First-principles data

PET-OMat-S (machine-learned potential) predicts that ordered Cs0.5K0.5GeH3 (Pm) has a minimum optical phonon frequency ω_min at the Γ point (imaginary modes negative) of 48.98 cm^-1.

r2SCAN0 predicts that HfSc2MgO6 (R-3) has a calculated direct gap Eg,dir of 7.718 eV.

MACE-MPA-0 (machine-learned potential) predicts that Sn4CuPd2 (C2/m) has an arithmetic mean of the Voigt and Reuss shear moduli of 15.86 GPa, a Hill Young's modulus EH of 44.02 GPa, a VRH Poisson's ratio of 0.388, a polycrystalline longitudinal sound velocity of 3.224 km/s, a transverse elastic wave velocity in the polycrystal of 1.380 km/s and a Debye temperature (elastic) of 167.2 K.

DFT (r2SCAN) gives In5N2As2Sb (R3m) (+1% uniaxial strain parallel to [0001]) an elastic strain energy of 0.851 meV per atom and a uniaxial stress (+ tensile, − compressive) of 1.200 GPa.

hybrid DFT (HSE06) gives In3N2P (Cmc21) a calculated direct gap Eg,dir of 0.984 eV and a harmonic mean of the directional hole effective masses of 0.215 m_e.

DFT-PBEsol gives Zr2Au2C (R-3m) a minimum optical phonon frequency ω_min at the Γ point (imaginary modes negative) of 66.31 cm^-1.

evGW0@r2SCAN predicts that C6H16O14 (P-1) (at a pressure of 0.5 GPa) has a calculated direct gap Eg,dir of 8.594 eV.

DFT-PBEsol predicts that IrCo5Ti6 (Immm) (+2% uniaxial strain parallel to [010]) has a longest Ir bond length in the first coordination shell of 3.027 Å and a ⟨ε⊥⟩ of -0.818 %.

MACE-MPA-0 (machine-learned potential) predicts that ordered Sn0.25Ge0.5Si0.25O2 (P-4) has a single-crystal elastic constant C44 of 9.31 GPa, a VRH Poisson's ratio of 0.276, a polycrystalline longitudinal sound velocity of 3.817 km/s, a transverse elastic wave velocity in the polycrystal of 2.125 km/s and a Debye temperature (elastic) of 269.1 K.

DFT (r2SCAN) gives Tl2CdPbS4 (I-42m) a calculated band gap Eg of 0.79 eV.

DFT-PBEsol predicts that MoAs (Cmcm) has a formation energy per atom of -0.21 eV atom⁻¹.

rev-vdW-DF2 predicts that Pt2NbSe6 (C2/m) has a 589 nm reflectivity of 47.23 %, a refractive index n (λ = 589 nm) of 3.771, an imaginary refractive index (589 nm) of 2.413, a refractive index n (λ = 193 nm) of 1.591 and an imaginary refractive index (193 nm) of 1.774.